Task: estimate the r2SCAN meta-GGA result for an O atom (bonded to 4 In; 3.21 Å from the defect) at interstitial H (charge -1; as H on metal; nearest metals In at 1.7 Å, In at 2.1 Å, In at 2.9 Å, Ga at 3.0 Å and In at 3.6 Å) in amorphous In-Ga mixed oxide with a molar In-to-Ga ratio of 3:1 (remark: not checked against measurements; a learned potential made the glass; usually not the lowest form at this charge; includes a lasting rearrangement of the glass; without the cell's charged background, about 0.2 eV higher per unit of positive charge; with the core hole its sign may differ).
Answer: initial-state O 1s core-level shift (CLS) from the mean O binding energy in the defect-free film -0.14 eV and initial-state O 1s core-level binding energy shift relative to the same atom in the defect-free structure -0.01 eV

Q: What does LDA + Landauer transport give for Mn substituting for Si at the Σ9 (221)[1-10] symmetric tilt grain boundary of fluorite CoSi2 (0.79 solutes per nm² of boundary) (remark: the same calculation in r2SCAN missed its lab check on pure metals' clean boundaries; what a magnetic solute adds depends strongly on the functional; the functionals differ on the solute's moment; may not be converged; its magnetic state is unsure)?
A: The solute contribution to the specific grain boundary resistance is 0.77 fΩ m², the resistance-area product is 2.65 fΩ m², the average reflection probability R is 68.5 % and the Landauer conductance per unit area is 0.2589 ×10¹⁵ S/m².